Simulation summary

compound; symmetry; system; theory; VBM depth below vacuum [eV]
Mg3N2; R-3c; (10-11) surface, ending in half a plane of Mg over N, Mg and Mg, from the bulk band edges; r2SCAN; 4.63